Computed values

Ti on Hf's site near the interface of amorphous HfO2 on amorphous InGaZn4O7, 0.7 Å into the amorphous HfO2 from interface 1, at a site bonded to 5 O; TASK (remark: one site in one model; shallow levels aren't counted); Fermi-level-independent charge state in the band gap of amorphous InGaZn4O7 0.00 e